First-principles data

Crystal	Space group	Case	Method	Remark	Result
MgSbO2F	P2_1/m	-	LDA	-	mean atomic volume 13 A^3/atom
MoAs2	P6_3/mmc	keeping the CrAs2 lattice	r²SCAN	-	mean nearest-neighbor separation 2.336 Å; avg. NN distance at the Mo site (6 neighbors) 2.449 Å
Sn3Ge2Pb7	Cm	-	GGA-PBEsol	-	E_f 0.2 eV/atom
Rb3Cr3SeS5	Cm	-	MACE-MPA-0 (machine-learned potential)	-	bulk modulus K 53 GPa
CaZn4	I4/mmm	-	MS1	-	E_f -0.2 eV/atom
AuAl	P-6m2	-	PET-OMAD-S (machine-learned potential)	without LO-TO splitting	top zone-centre optical mode 245 cm⁻¹
Cu2HgSiSe4	I-42m	-	GGA-PBEsol	-	lowest zone-centre optic mode frequency (negative when imaginary) 34.38 cm⁻¹; orientation-averaged phonon thermal conductivity at 300 K 1.966 W/m·K; κ_ph(300 K) perpendicular to the c axis 2.126 W/m·K; average κ_L at 300 K (isotopically pure) 1.978 W/m·K
InGaS3	Cmc2_1	(010) biaxial strain, ε = -0.75%	r2SCAN+D3(BJ)	-	mean atomic volume 22 A^3/atom
ordered In0.25Al0.75P	Pmm2	-	GGA-PBEsol	-	static dielectric constant κ 11
ordered In0.5Al0.5S	I4/mcm	-	GGA-PBEsol	-	lowest zone-centre optic mode frequency (negative when imaginary) 48.32 cm⁻¹
CsAuZnSe2	Cmme	under +1.12% shear between [001] and [100]	AM05	-	calculated bandgap energy 1.7 eV
Mg2Cd2BeSe5	Imm2	-	vdW-DF3-opt2	-	E_f -0.9 eV/atom